Computed values

compound  symmetry  system  theory  remark  result
SiH2N(C(CH3)(NCH3))(CH3) adsorbed on Ni/Si-terminated NiSi(010) (axes b < a < c)  -  -  RPBE//rev-vdW-DF2  the same calculation in rev-vdW-DF2 missed its lab check  ΔEf [CH4(g)/NH3(g)/SiH4(g)/H2(g) reference] 4.58 eV
the reaction cyclo[C(CH3)(SiH3)CHCHCHCH]* → cyclo[C(CH3)(SiH2)CHCHCHCH]* + H* on Si-terminated ZrSi2(021) (axes c < a < b)  -  -  RPBE//rev-vdW-DF2  the reactant is unbound in this method, so this means little  Ea from the adsorbed reactant 0.21 eV
wurtzite gallium(III) nitride  P63mc  Va(N)-Mn(Ga) complex, total magnetic moment 5 μB for q = 0 and 4 μB for q = -1  HSE06  such values missed their lab check  Franck–Condon relaxation energy in charge state 0 after a vertical transition from charge state -1 0.73 eV; Huang–Rhys factor for lattice relaxation after the charge-state change -1 → 0, evaluated in charge state 0 26; effective phonon frequency ħΩ for charge state 0 in the 0/-1 configuration coordinate diagram 24 meV; Franck–Condon relaxation energy in charge state -1 after a vertical transition from charge state 0 0.70 eV; Huang–Rhys factor for lattice relaxation after the charge-state change 0 → -1, evaluated in charge state -1 23; effective phonon frequency ħΩ for charge state -1 in the 0/-1 configuration coordinate diagram 26 meV
cubic cadmium telluride  -  Ru(Cd), spin magnetic moments of 1 and 2 μB in charge states +1 and 0, respectively, metastable in charge state 0  HISS  a lower electronic state was found  mass-weighted structural difference ΔQ = (Σ mi ΔR_i²)^½ between charge states +1 and 0 6.20 amu^½ Å; ΔR_max between charge states +1 and 0 0.24 Å
P migration along the hcp Ru (20-21)[1-210] symmetric tilt GB  -  -  RPBE  the same calculation in r2SCAN missed its lab check  substitutional P energy relative to the most stable P site there 0.00 eV; relative stability of the P_Ru–V_Ru pair (energy above the most stable P state there) 1.22 eV; energy of interstitial or interstitialcy P above the most favourable P configuration there 1.21 eV
antipolar o-ZrO2 (Pbca) with 3.12% of cation sites occupied by Ge and 3.12% by Sn  -  stress-free, Zr30GeSnO64 SQS supercell, one configuration  PBEsol  not checked against measurements  energy referenced to the polar Pca21 structure 3.1 meV per formula unit
vanadium aluminum carbide  P63/mmc  migration of the chromium interstitial  r²SCAN  -  Cr magnetic moment at the saddle point 1.89 Bohr magnetons; V_rel (saddle point) 15.6 Å^3; d_min(Cr-Al) at the TS 2.20 Å; d_min(Cr-V) at the TS 2.36 Å
Na interstitial near the Si4O5N2–Si(001) interface  -  1.4 Å into the amorphous Si4O5N2 from interface 2, bonded to 6 O at charge +1, Fermi level at the VBM of Si, against bcc Na  r²SCAN  one site in one model; not checked against measurements  formation energy, charge state +1 -0.81 eV